At the PBE+D4 level, the (112̄0) trigonal ordered HgS₀.₅Se₀.₅ surface (P3m1, trigonal) (slab thickness = 8.7 Å) shows an electron affinity of 4.72 eV.

According to rSCAN, the (001) beta-TaNO surface (slab thickness = 10.2 Å) has an electron affinity of 5.12 eV.

According to LDA, monoclinic SnTiTe₄ (P2/m, monoclinic) has a density of states within about 0.4 eV of the Fermi level of 0.577 states/eV per atom.

At the PBEsol level, the (010) surface of MgCd2S3 (Imm2) (6.1 Å film) shows an ionization energy of 6.15 eV.

At the r2SCAN+rVV10 level, the (111) cubic Sn₃Y surface (Pm3̄m, cubic) (slab thickness = 5.3 Å) (remark: doubtful: it includes the strain energy of another functional's geometry) shows a surface energy of 0.65 J/m2.

At the PBEsol level, tetragonal IrRu (P4/mmm, tetragonal) shows a density of states within about 0.4 eV of the Fermi level of 0.906 states/eV per atom.

At the rVV10 level, Sn2PbGe5Te2Se6 (Cm) shows a volume of 28.2 Å³/atom.

According to HSE06, monoclinic Zn₅Mg₃Cd₂Te₁₀ (Pm, monoclinic) (remark: doubtful: it includes the strain energy of another functional's geometry) has an energy of mixing from CdZn4Te5 and CdMg4Te5 in the Cm structure of 7.101 meV/atom.

At the PBEsol level, a neutral Sb interstitial in Li2BiSbO6 (R3) (40-atom cell, from the pure elements) shows a formation energy of -2.28 eV.

At the RPBE level, the (11-20) surface of WTiN2 (P-3m1) (8.6 Å film) (remark: doubtful: it includes the strain energy of another functional's geometry) shows a surface energy of 2.21 J/m2.

According to PBEsol, the (112̄0) rhombohedral MoNaO₂ surface (R3̄m, rhombohedral) (slab thickness = 5.7 Å) has a mean distance to the nearest neighbour of 2.049 Å, a distance between the film's outermost nuclei of 5.001 Å and a shortest distance between two atoms of 1.950 Å.

At the LDA level, ReW2MoTe8 (Pm) (remark: doubtful: it includes the strain energy of another functional's geometry) shows an energy of mixing from W3MoTe8 and Re3MoTe8 in the Pm structure of -0.638 meV/atom.

At the PBE level, a neutral zirconium vacancy defect in cubic BZO (40-atom supercell) (remark: doubtful: the moment doesn't fit the electron count, so bands are partly filled on this k-mesh) shows a net spin moment of the cell of 3.009 μB and a largest spin moment on one atom of 0.412 μB.

At the PET-OMAD-S (machine-learned potential) level, the (010) orthorhombic Ga₃As₂Sb surface (Imm2, orthorhombic) (slab thickness = 12.3 Å) shows a surface energy of 0.65 J/m2.

According to optB88-vdW, Ga substituting for Al in Ti4Al2CN (P-3m1) (12.5% Ga) has a density of states within about 0.4 eV of the Fermi level of 0.423 states/eV per atom.

At the LAK level, arsenic on the silicon site in trigonal ordered Ge₀.₈₇₅Si₀.₁₂₅ (P3m1, trigonal) (substituted fraction x = 1/4) shows a computed gap between filled and empty levels of 0.000 eV.

According to PBE, nitrogen on the oxygen site in tetragonal Ti₂BaAs₂O (P4/mmm, tetragonal) (substituted fraction x = 1/4) has a density of states within about 0.4 eV of the Fermi level of 0.595 states/eV per atom.

According to optB88-vdW, arsenic on the sulfur site (next to 3 Nb) in trigonal WNbS₂Se₂ (P3m1, trigonal) (substituted fraction x = 1/8) has a density of states within about 0.4 eV of the Fermi level of 0.421 states/eV per atom.

At the PBE level, the (112̄0) WC-type niobium mononitride surface (slab thickness = 5.9 Å) shows a work function of 4.01 eV. Measurements on NbN (phase not stated) find a work function of 3.92 eV.

At the PBEsol level, a neutral titanium vacancy defect (site 2 of 2) in monoclinic ordered TiSi₀.₇₅Ge₀.₂₅ (P2/m, monoclinic) (32-atom supercell) shows a density of states within about 0.4 eV of the Fermi level of 0.633 states/eV per atom.

According to PBE, Cd substituting for Al (site 1 of 2) in Ni3Ag3Al2 (Pmm2) (12.5% Cd) has a density of states within about 0.4 eV of the Fermi level of 0.606 states/eV per atom.

According to PBEsol, monoclinic Mg₆S₂Se₃Te (Pm, monoclinic) has a volume of 25.9 Å³/atom.

At the PBE+D3(BJ) level, the (001) copper surface (slab thickness = 10.9 Å) shows a computed band gap of 0.00 eV. Experimentally, bulk Cu (Fm-3m) has a band gap of 0 eV (a metal, no gap).

According to PBE+D3(BJ), a 2D form of 1T-hafnium diselenide (number of layers: 1) has a cleavage energy of 0.43 J/m2.